RPBE-D3//r2SCAN+rVV10 run on GeH4(ads) on a-SiO2, OH site density 4.1 /nm², non-dissociative adsorption, θ = 0.69 nm⁻² (remark: the same calculation in r2SCAN+rVV10 missed its lab check; one small patch, and a learned potential made the glass; the surface is metastable, as it has a lower form) finished: E_slab+ads − E_slab − E_ads,free = -0.32 eV
r2SCAN with semicore states run on InGaZnO4 in a low-density amorphous state at 5.53 g/cm³, Ga atom (bonded to 5 O at 1.84 to 2.27 Å), non-defective cell, melt-quench realization 1 (remark: such values missed their lab check; a learned potential made the glass) finished: NQCC C_Q for Ga-71 = -22.6 MHz
transition-state theory on RPBE//r2SCAN+rVV10 run on fluorinated monoclinic HfO2(-111), with 18.3 F per nm², etch step *HfF4 + HCl(g) → *HfF4-Cl + H (on 1 O) (HCl splitting its H-Cl bond), at a site where one Hf atom starts bonded to O at 1.96, O at 1.98, O at 2.22, F at 2.01, F at 2.05, F at 2.14, F at 2.34 Å, 1.31 nm² cell (remark: not checked against measurements; the surface is metastable, as it has a lower form) finished: log10 r (r in s⁻¹ per free site) from the gas phase at 1 Torr, 25 °C = -29.6, log10 r (r in s⁻¹ per free site) from the gas phase at 1 Torr, 250 °C = -16.0, log10 r (r in s⁻¹ per free site) from the gas phase at 1 Torr, 600 °C = -8.6
DD-r2SCAN run on beta-Si3N4 (P63/m, No. 176), Re at the Si position (Re_Si), spin magnetic moments of 1 and 2 μB in charge states +2 and +1, respectively (remark: such values missed their lab check) finished: vertical emission energy for radiative capture of an electron by the defect in charge state +2 = 5.00 eV, vertical optical ionization energy, electron to the conduction band, initial charge state +1 = 6.61 eV, photon energy of vertical emission on hole capture at charge +1, if radiative = 0.34 eV, E_abs for hole photoemission to the valence band from q = +2 (vertical) = 1.96 eV
rev-vdW-DF2 run on the reaction Al(CH3)3* + MoO2Br2* → Al(CH3)3Br* + MoO2Br* on Mo(111) (remark: this method missed its lab check; close to its periodic image, so may depend on the cell's size; a much lower path may exist; only an estimate, as no saddle converged; further bonds break past the saddle) finished: activation energy relative to the separately adsorbed reactants = 2.49 eV
r2SCAN on HSE06 geometries run on Si, Os interstitial (Os_i), charge 0, spin 1, about Td symmetry, nucleus: Si with 4 Si at 2.36 Å, 6.08 Å from the atom with the most spin, mean of 24 alike (remark: the isotropic part lacks core polarization) finished: isotropic ²⁹Si hyperfine parameter A_iso = -1.92 MHz, A_dip(²⁹Si) (A∥ = A_iso + 2A_dip) = -0.37 MHz
r2SCAN+rVV10//rev-vdW-DF2 run on surface reaction IrF6(ads) + B(ads) → IrF5(ads) + BF(ads) on Ir(111) (remark: this method puts whole depositions too far uphill) finished: energy change of the surface reaction, each species adsorbed on its own = -2.90 eV
r2SCAN+rVV10 run on amorphous phosphosilicate with a 1:8 phosphorus-to-silicon atom ratio (represented by Si32P4O74), reaction Si-O + HF → Si-F + H-O of one molecule with one Si-O bond, scission of a representative 1.6 Å bond, with 4 O around the attacked silicon and 2 Si subtending 156° at the leaving oxygen (remark: the glass is a bond-switching model) finished: ZPE(pre-reaction complex) − ZPE(free molecule) − ZPE(empty glass) = 0.07 eV, ZPE correction to the barrier measured from the separated reactants (free gas and empty glass) = 0.04 eV, zero-point energy correction to the reaction energy (relative to the free gas and the empty glass) = 0.10 eV